[r²SCAN+rVV10] orthorhombic NaBF₄: ρ = 2.70 g/cm3, E_hull (compound itself excluded from the hull) = -201 meV atom⁻¹, cohesive energy (E_coh) = 5.04 eV/atom; vs experiment: density 2.49 g/cm³ (ferruccite, observed)
[r²SCAN+rVV10] Ag2 K1 S4 Sb1 (space group I4̄2m): ρ = 4.26 g/cm3, E_hull (compound itself excluded from the hull) = 8 meV atom⁻¹, cohesive energy (E_coh) = 3.27 eV/atom
[r²SCAN+rVV10] B2 O1 S2 (space group C2/c): ρ = 1.88 g/cm3, cohesive energy (E_coh) = 5.39 eV/atom
[DFT-r2SCAN] cubic LiZnSb: ρ = 5.28 g/cm3, E_hull (compound itself excluded from the hull) = -48 meV atom⁻¹, cohesive energy (E_coh) = 2.32 eV/atom; vs experiment: LiZnSb (GaGeLi type, P63mc): density 5.222 g/cm³
[r²SCAN+rVV10] Cu3 Hg1 I3 Te1 (space group C222₁): ρ = 6.48 g/cm3, E_hull (compound itself excluded from the hull) = 42 meV atom⁻¹, cohesive energy (E_coh) = 2.66 eV/atom
[r²SCAN+rVV10] tetragonal MgF₂: ρ = 3.21 g/cm3, E_hull (compound itself excluded from the hull) = -3811 meV atom⁻¹, cohesive energy (E_coh) = 5.07 eV/atom; vs experiment: density 3.13 g/cm³ (tetragonal), cohesive energy 1471 kJ/mol (atomization energy of the solid, per formula unit)
[DFT-r2SCAN] Ca1 H5 La1 (space group R3̄m): ρ = 3.56 g/cm3, E_hull (compound itself excluded from the hull) = 30 meV atom⁻¹, cohesive energy (E_coh) = 3.18 eV/atom
[r²SCAN+rVV10] Cl14 In4 Li4 Mg3 (space group Cmmm): ρ = 3.14 g/cm3, E_hull (compound itself excluded from the hull) = 36 meV atom⁻¹, cohesive energy (E_coh) = 3.41 eV/atom
[DFT-r2SCAN] La2 Mg1 O6 Ti1 (space group P2₁/c): ρ = 6.06 g/cm3, E_hull (compound itself excluded from the hull) = -29 meV atom⁻¹, cohesive energy (E_coh) = 6.70 eV/atom
[r²SCAN+rVV10] LiScTe2 (space group R-3m): ρ = 4.95 g/cm3, E_hull (compound itself excluded from the hull) = 16 meV atom⁻¹, cohesive energy (E_coh) = 4.09 eV/atom
[r²SCAN+rVV10] Hf1 Mo1 Se4 (space group Pm): ρ = 7.30 g/cm3, E_hull (compound itself excluded from the hull) = 211 meV atom⁻¹, cohesive energy (E_coh) = 4.85 eV/atom, density of states at the Fermi energy = 0.51 per eV per atom
[r²SCAN+rVV10] Ca2ThP2Br2 (space group R-3m): ρ = 4.49 g/cm3, E_hull (compound itself excluded from the hull) = 6 meV atom⁻¹, cohesive energy (E_coh) = 4.89 eV/atom